Q: What does r2SCAN+D3(BJ) give for tetragonal InAl$_{4}$P$_{5}$ (I$\bar{4}$m2, No. 119)?
A: The m$_{h}$* (harmonic average over directions) is 0.363 m0.

Q: What does DFT-PBEsol give for monoclinic In$_{2}$AlP$_{2}$Sb (Cm, No. 8) (remark: doubtful)?
A: The m$_{h}$* (harmonic average over directions) is 0.403 m0.

Task: estimate the DFT (LDA) result for rhombohedral Sc$_{2}$InAlN$_{4}$ (R$\bar{3}$m, No. 166).
Answer: m$_{h}$* (harmonic average over directions) 0.625 m0

Task: estimate the hybrid DFT (HSE06) result for monoclinic Rb$_{2}$SnCl$_{2}$I$_{4}$ (C2/m, No. 12) (remark: doubtful).
Answer: m$_{h}$* (harmonic average over directions) 0.909 m0

Q: What does vdW-DF2 give for Rb3AuBr2 (Immm)?
A: The m$_{h}$* (harmonic average over directions) is 1.874 m0.

Q: What does mBJ give for Cs2SrGe2Se2S2 (C2/m)?
A: The m$_{h}$* (harmonic average over directions) is 0.793 m0.

Task: estimate the GLLB-SC result for orthorhombic InAl$_{2}$P$_{3}$ (Imm2, No. 44) (in the InAl$_{2}$As$_{3}$ lattice).
Answer: m$_{h}$* (harmonic average over directions) 0.353 m0

Task: estimate the DFT (r2SCAN) result for orthorhombic Ag$_{3}$Au$_{3}$TaNbS$_{8}$ (C222, No. 21).
Answer: m$_{h}$* (harmonic average over directions) 0.617 m0, frequency of the highest optical mode at Γ in the computed cell 389.6 cm⁻¹ and mixing energy relative to Ag$_{6}$TaNbS$_{8}$ and Au$_{6}$TaNbS$_{8}$ in the P$\bar{4}$m2 structure 1.977 meV atom⁻¹